Calculated properties

With optB86b-vdW, we obtain for bilayer MoSSe at the midpoint between AbA/BcB and AbA/CaC stacking (bottom layer S-Mo-Se, top layer Se-Mo-S, read upward) (at -2% biaxial strain, sites lettered from the bottom, anions in capitals) (remark: not checked against measurements; sensitive to the choice of valence shells) a stacking energy relative to AbA BcB of 13.17 meV per unit cell and a distance from the top atomic plane of the lower layer to the bottom atomic plane of the upper layer of 3.368 Å.

Calculations on two WSSe layers in AbA AbA stacking, the top one S-W-Se and the bottom one Se-W-S from below (at -4% biaxial strain, sites lettered from the bottom, anions in capitals) with r2SCAN+rVV10 (remark: not checked against measurements) yield a stacking energy relative to AbA BcB of 62.66 meV per unit cell and a distance from the top atomic plane of the lower layer to the bottom atomic plane of the upper layer of 3.706 Å.